Simulation summary

- 4H-carborundum, As incorporated on the C sublattice (As_{C}), 4H structure, h site of the C sublattice, defect charge +1, scattering by free carriers omitted, mean over directions: r²SCAN + T-matrix and Boltzmann transport (remark: this method missed its lab check on dopants that give free carriers; the defect's scattering is probably a little low; rough, as it's largely extrapolated to long waves) lattice part of the thermal conductivity at 300 K with 1 × 10²¹ defects per cm³ 74.4 W/(m·K)